Task: estimate the PET-OMat, on slabs that it relaxed and DFT didn't result for BaPtAs in P-6m2, hexagonal.
Answer: average surface energy of the equilibrium crystal shape from slabs relaxed only with a machine-learning potential 0.47 J m⁻², Wulff area fraction of the predominant crystal form, from slabs optimized solely with a machine-learned interatomic potential 96 %, equilibrium crystal shape (ECS) flatness with MLFF-only slab relaxation 1, elongation of the equilibrium crystal shape from slabs relaxed only with a machine-learning interatomic potential 1 and sphericity Ψ of the Wulff construction from MLIP-relaxed slabs without DFT relaxation 0.90